{"compound": "Cu2O", "space_group": "Pn-3m", "system": "Al on Cu's site", "method": "r2SCAN with HSE06 band edges", "remark": "a further charge may be stable", "upper limit of the stable charge-state range [e]": 2, "lowest thermodynamically stable charge state [e]": 0.00}
{"compound": "ordered Hf0.5Zr0.5O2", "space_group": "P-1", "system": "B interstitial, atomically ordered alloy", "method": "DD-RSH-CAM", "remark": "a lower state may be missing; this method missed its lab check", "upper limit of the stable charge-state range [e]": 3, "lowest thermodynamically stable charge state [e]": -1}
{"compound": "GeAsSe", "space_group": "Pnna", "system": "F interstitial", "method": "r2SCAN+rVV10 with HSE06 band edges", "remark": "a lower state may be missing", "upper limit of the stable charge-state range [e]": 1, "lowest thermodynamically stable charge state [e]": -1}
{"compound": "IGZO", "space_group": "R3m", "system": "substitutional Mg on the In site", "method": "HSE", "remark": "not checked against measurements", "upper limit of the stable charge-state range [e]": 1, "lowest thermodynamically stable charge state [e]": -1}
{"compound": "tetragonal BaTiO3", "space_group": "P4mm", "system": "La on Ba's site", "method": "DD-RSH-CAM", "remark": "the perfect host is probably unstable at 0 K; a further charge may be stable; this method missed its lab check", "upper limit of the stable charge-state range [e]": 1, "lowest thermodynamically stable charge state [e]": 0.00}
{"compound": "2H-molybdenum(IV) selenide", "system": "Ru interstitial", "method": "HSE", "remark": "a lower state may be missing; this method missed its lab check", "upper limit of the stable charge-state range [e]": 2}
{"compound": "gallium mononitride", "system": "substitutional B on the N site", "method": "r2SCAN with HSE06 band edges", "remark": "a further charge may be stable", "upper limit of the stable charge-state range [e]": 4, "lowest thermodynamically stable charge state [e]": -2}
{"compound": "cubic Y2O3", "space_group": "Ia-3", "system": "S on O's site", "method": "r2SCAN with HSE06 band edges", "remark": "a further charge may be stable", "upper limit of the stable charge-state range [e]": 6, "lowest thermodynamically stable charge state [e]": 0.00}
{"compound": "ordered GeSe0.75S0.25", "space_group": "P-1", "system": "substitutional C on the Se site, chemically ordered alloy, 2i site, 3 Ge neighbors, mean bond length 2.57 Å", "method": "HSE", "remark": "a further charge may be stable", "upper limit of the stable charge-state range [e]": 0.00, "lowest thermodynamically stable charge state [e]": -2}
{"compound": "wurtzite AlN", "space_group": "P63mc", "system": "Be on Al's site", "method": "r2SCAN with HSE06 band edges", "remark": "a further charge may be stable; this method missed its lab check", "upper limit of the stable charge-state range [e]": 0.00, "lowest thermodynamically stable charge state [e]": -1}
{"compound": "tetragonal germanium(IV) oxide", "system": "substitutional Hf on the Ge site", "method": "DD-RSH-CAM", "remark": "a further charge may be stable", "upper limit of the stable charge-state range [e]": 2, "lowest thermodynamically stable charge state [e]": 0.00}
{"compound": "ordered Ga0.125Al0.875N", "space_group": "Cm", "system": "substitutional Er on the Ga site, atomically ordered alloy", "method": "r2SCAN with HSE06 band edges", "upper limit of the stable charge-state range [e]": 1, "lowest thermodynamically stable charge state [e]": 0.00}
{"compound": "wurtzite beryllium monoxide", "space_group": "P6_3mc", "system": "substitutional P on the O site", "method": "r2SCAN with HSE06 band edges", "remark": "a further charge may be stable; this method missed its lab check", "upper limit of the stable charge-state range [e]": 5, "lowest thermodynamically stable charge state [e]": -1}
{"compound": "zirconium(IV) oxide", "space_group": "Pca2_1", "system": "Cu interstitial", "method": "HSE", "remark": "a lower state may be missing; the carriers may be the host's own; a further charge may be stable; this method missed its lab check", "upper limit of the stable charge-state range [e]": 3, "lowest thermodynamically stable charge state [e]": -1}
{"compound": "3C-carborundum", "system": "substitutional Re on the C site", "method": "HSE", "remark": "a further charge may be stable; a charge may not be stable", "upper limit of the stable charge-state range [e]": 3}
{"compound": "elemental silicon", "system": "substitutional Be", "method": "r2SCAN with HSE06 band edges", "remark": "a further charge may be stable", "upper limit of the stable charge-state range [e]": 0.00, "lowest thermodynamically stable charge state [e]": -2}
{"compound": "2H-tungsten(IV) selenide", "system": "Ni interstitial", "method": "HSE", "remark": "a lower state may be missing; a further charge may be stable; this method missed its lab check", "upper limit of the stable charge-state range [e]": 1, "lowest thermodynamically stable charge state [e]": 0.00}
{"compound": "CaF2", "space_group": "Fm-3m", "system": "interstitial B", "method": "DD-RSH-CAM", "remark": "a lower state may be missing; a further charge may be stable; this method missed its lab check", "upper limit of the stable charge-state range [e]": 3, "lowest thermodynamically stable charge state [e]": -3}
{"compound": "alpha-aluminum(III) oxide", "space_group": "R-3c", "system": "substitutional Co on the Al site", "method": "DD-RSH-CAM", "remark": "the carriers may be the host's own; a charge may not be stable; a further charge may be stable; this method missed its lab check", "upper limit of the stable charge-state range [e]": 4}
{"compound": "single Au atom adsorbed on free-standing puckered GeS monolayer", "method": "HSE", "largest stable q (signed) [e]": 1, "minimum stable charge state [e]": -1}
{"compound": "monoclinic diarsenic triselenide", "space_group": "P2_1/c", "system": "O interstitial", "method": "DD-RSH-CAM", "remark": "a further charge may be stable; a lower state may be missing; this method missed its lab check", "upper limit of the stable charge-state range [e]": 0.00, "lowest thermodynamically stable charge state [e]": -2}
{"compound": "zinc-blende ZnSe", "space_group": "F-43m", "system": "interstitial Mg", "method": "HSE", "remark": "a further charge may be stable; a lower state may be missing; this method missed its lab check", "upper limit of the stable charge-state range [e]": 2, "lowest thermodynamically stable charge state [e]": 0.00}
{"compound": "gallium monoarsenide", "system": "Si interstitial", "method": "HSE", "remark": "a lower state may be missing; this method missed its lab check", "upper limit of the stable charge-state range [e]": 2}
{"compound": "cubic boron monoarsenide", "space_group": "F-43m", "system": "substitutional Ta on the B site", "method": "DD-RSH-CAM", "remark": "a charge may not be stable", "upper limit of the stable charge-state range [e]": 2, "lowest thermodynamically stable charge state [e]": -2}